DFT results

NbO2 (No. 14) / DFT-r2SCAN / optical dielectric constant: 11.05 [lab value: NbO2 (low-temperature tetragonal, I41/a): electronic permittivity = 7.4 (along c, 298 K, IR reflectance oscillator fit)]
NaLi2Al3F12 (C2/c) / DFT-r2SCAN / optical dielectric constant: 1.68
Ga4GeS4 (I-4) / DFT-r2SCAN / optical dielectric constant: 7.04
Li2ZrF6 (No. 15) / DFT-r2SCAN / optical dielectric constant: 2.42 / lowest optical phonon frequency: 102 1/cm / max. Gamma-point phonon frequency (incl. LO/TO splitting): 684 1/cm / highest principal index of refraction: 1.58 / largest principal component of the Born dynamical charge on zirconium: 5.08 e
KSCN (No. 46) / DFT-r2SCAN / optical dielectric constant: 2.65 / min ω_opt(Γ): 52 1/cm / max. Gamma-point phonon frequency (incl. LO/TO splitting): 2119 1/cm / average frequency ω_avg of the polar lattice vibrations: 76 1/cm
K2NbSbO6 (No. 139) / DFT-r2SCAN / optical dielectric constant: 4.54 / min ω_opt(Γ): 121 1/cm / max. Gamma-point phonon frequency (incl. LO/TO splitting): 862 1/cm / average frequency ω_avg of the polar lattice vibrations: 200 1/cm
NbSbO4 (No. 15) / DFT-r2SCAN / optical dielectric constant: 6.05 / lowest optical phonon frequency: -179 1/cm / max. Gamma-point phonon frequency (incl. LO/TO splitting): 904 1/cm / highest principal index of refraction: 2.64 / largest principal component of the Born dynamical charge on niobium: 10.36 e
CsPbF3 (No. 160) / DFT-r2SCAN / optical dielectric constant: 2.84
elpasolite Cs2KInF6 / DFT-r2SCAN / optical dielectric constant: 2.19 / min ω_opt(Γ): 31 1/cm / max. Gamma-point phonon frequency (incl. LO/TO splitting): 502 1/cm
CdAs2O6 (P-31m) / DFT-r2SCAN / optical dielectric constant: 3.77 / min ω_opt(Γ): 134 1/cm / max. Gamma-point phonon frequency (incl. LO/TO splitting): 773 1/cm
Rb2GeI2Br2 (No. 42) / DFT-r2SCAN / optical dielectric constant: 4.79
wurtzite BeO (No. 186) / DFT-r2SCAN / optical dielectric constant: 2.95 / min ω_opt(Γ): 340 1/cm / max. Gamma-point phonon frequency (incl. LO/TO splitting): 1112 1/cm / average frequency ω_avg of the polar lattice vibrations: 720 1/cm [lab value: electronic permittivity = 3 (alpha, 300 K, approximate)]
KAuTe2 (No. 127) / DFT-r2SCAN / optical dielectric constant: 9.52
NaZrO(BO3) (No. 62) / DFT-r2SCAN / optical dielectric constant: 3.19 / min ω_opt(Γ): -9 1/cm / max. Gamma-point phonon frequency (incl. LO/TO splitting): 1388 1/cm
CuAlGe2As4 (No. 82) / DFT-r2SCAN / optical dielectric constant: 15.13
NaBeP (P63/mmc) / DFT-r2SCAN / optical dielectric constant: 6.55
Rb2HgO2 (I4/mmm) / DFT-r2SCAN / optical dielectric constant: 2.94 / min ω_opt(Γ): 61 1/cm / max. Gamma-point phonon frequency (incl. LO/TO splitting): 672 1/cm
arsenopyrite-type FeAsSe / DFT-r2SCAN / optical dielectric constant: 19.76 / lowest optical phonon frequency: 124 1/cm / max. Gamma-point phonon frequency (incl. LO/TO splitting): 373 1/cm / highest principal index of refraction: 4.54 / ⟨Z*⟩(Fe): -4.83 e
Be2B3P7O24 (P2/c) / DFT-r2SCAN / optical dielectric constant: 2.63
Na2NiF6 (No. 150) / DFT-r2SCAN / optical dielectric constant: 2.28 / min ω_opt(Γ): 29 1/cm / max. Gamma-point phonon frequency (incl. LO/TO splitting): 688 1/cm
NaAuTe (No. 67) / DFT-r2SCAN / optical dielectric constant: 6.74
langasite-type Ba3Ga3NbSi2O14 / DFT-r2SCAN / optical dielectric constant: 3.38 / min ω_opt(Γ): 82 1/cm / max. Gamma-point phonon frequency (incl. LO/TO splitting): 1028 1/cm / average frequency ω_avg of the polar lattice vibrations: 148 1/cm
RbGeBrCl2 (No. 33) / DFT-r2SCAN / optical dielectric constant: 3.14 / min ω_opt(Γ): 20 1/cm / max. Gamma-point phonon frequency (incl. LO/TO splitting): 303 1/cm
RbHgF3 (P63/mmc) / DFT-r2SCAN / optical dielectric constant: 2.31 / min ω_opt(Γ): 38 1/cm / max. Gamma-point phonon frequency (incl. LO/TO splitting): 526 1/cm
TaO2(ClO2) (No. 6) / DFT-r2SCAN / optical dielectric constant: 4.11
KLaCdAs2 (Cmc21) / DFT-r2SCAN / optical dielectric constant: 9.86
LiSb5S8 (No. 2) / DFT-r2SCAN / optical dielectric constant: 9.63
BeBrCl (Pmm2) / DFT-r2SCAN / optical dielectric constant: 3.12
CsSnS3 (No. 2) / DFT-r2SCAN / optical dielectric constant: 4.68
CaMgN2H2 (No. 156) / DFT-r2SCAN / optical dielectric constant: 4.07 / min ω_opt(Γ): 113 1/cm / max. Gamma-point phonon frequency (incl. LO/TO splitting): 3424 1/cm / average frequency ω_avg of the polar lattice vibrations: 247 1/cm
Na2AlBS4 (No. 5) / DFT-r2SCAN / optical dielectric constant: 4.28
Tl2Pb5F12 (I4/mmm) / DFT-r2SCAN / optical dielectric constant: 3.46